DFT results

NaVO2F2 (space group P21)
functional: an independent-particle absorption spectrum (r2SCAN, shifted to HSE06's gap)
IPA optical dielectric constant: 3.42
Abbe number: 19.2
spread in the absorption edge across light polarizations: 0.08 eV
calculated optical absorption edge minus bandgap: 0.59 eV

orthorhombic PdSe2Tl2 (space group Immm, orthorhombic)
functional: r2SCAN+rVV10
formation energy: -0.42 eV per atom

BeSn4O2(BO3)2 (space group P-4)
functional: HSE06
calculated min. direct gap: 2.15 eV

monoclinic H2LiN (space group P2/c, monoclinic)
functional: r2SCAN+rVV10
magnetization M: 0.00 μB per atom